First-principles data

AlMnF₅ (Immm) ((100) in-plane biaxial strain of +0.8%) was studied in HSE06 (remark: without LO-TO splitting), where its top zone-centre optical mode equals 670 cm^-1.
Within MEAM (force field), CaF2-type platinum dialuminide (+2.4% [111] uniaxial strain) (remark: without LO-TO splitting) is found to have a top zone-centre optical mode of 391 cm^-1.